First-principles data

- AlN(0001) with 75% OH and 25% H$_{2}$O on the top-layer Al sites, C atom (in C2H3O2; bonded to 3 H and C) of reacted acetic acid (split into C2H3O2 (on Al) and H (on O)), at a coverage of 1.00/nm²: PBEsol ΔSCF on r2SCAN+rVV10 geometries (remark: not checked against measurements; the slab has an unscreened polarization field; the surface is metastable, as it has a lower form; other products may be lower) BE(C 1s) − BE(C 1s, C bonded to 3 H and C in AcOH gas) -1.57 eV
- α-cristobalite SiO$_{2}$(101) surface with 4.9 Cl atoms per nm², C atom (in CH3AlCl; bonded to 3 H and Al) of reacted AlMe2Cl (split into CH3AlCl2 (with Cl from the slab, on Cl) and CH3 (on Si)), at a coverage of 0.61/nm²: PBEsol ΔSCF on r2SCAN+rVV10 geometries (remark: not checked against measurements; other products may be lower) C 1s binding energy shift relative to C bonded to 3 H and Al in gas-phase AlMe2Cl -0.84 eV
- SiO$_{2}$ on (1$\bar{1}$00) 4H-SiC, C atom (bonded to 1 H at 1.09 Å and 3 Si at 1.88 Å; bonded to the added H; 4.0 Å into the 4H-SiC from the interface) at interstitial H (charge +1; 2.9 Å into the 4H-SiC from the interface) in a stack: PBEsol ΔSCF on HSE06 geometries (remark: atoms' shifts narrowly missed their lab check; one small model of the interface) ΔE$_{B}$(C 1s) relative to the same atom in the defect-free system 0.77 eV, initial-state C 1s binding energy shift relative to the same atom in the defect-free structure 0.72 eV, final-state contribution to the C 1s core-level shift relative to the same atom without the defect 0.05 eV
- (0001) face of beta-Si$_{3}$N$_{4}$ bearing 6.0 NH$_{2}$ and 6.0 NH species per square nanometre, C atom (in a molecule with no bond to the surface; bonded to 2 H, N and C; one of 4 alike) of intact adsorbed Zr(NEtMe)4, at a coverage of 0.67/nm²: PBEsol ΔSCF on r2SCAN+rVV10 geometries (remark: not checked against measurements) ΔE$_{B}$(C 1s) relative to gas-phase tetrakis(ethylmethylamino)zirconium (C bonded to 2 H, N and C) -0.62 eV